crystal	space group	case	method	result
Mn2FeCoAl8	I4/mmm	-	HISS	electronic density of states near the Fermi level (within about 0.4 eV) 0.145 states/eV per atom; degree of spin polarisation around EF -48.12 %; maximum local spin moment 1.597 μB
tetragonal molybdenum mononitride (MoN)	I4/mmm	lattice fixed to that of CrN	PBEsol	electronic density of states near the Fermi level (within about 0.4 eV) 0.601 states/eV per atom; Γ-point frequency of the computational cell's topmost phonon branch 635.7 1/cm